DFT results

We ran r²SCAN+rVV10 on LiBa₂AlSi₂ (space group Ibam) and found that its B_0 is 36 GPa.